Simulation summary

| Formula | Symmetry | Case | Method | Remark | Calculated maximum gap around the Fermi energy [eV] | Calculated E_gap (HOMO-LUMO) [eV] |
|---|---|---|---|---|---|---|
| CuBC4N4 | P-43m | Cl substituting for Cu, 1 in 4 | hybrid DFT (HSE06) | doubtful | 3.622 | 3.622 |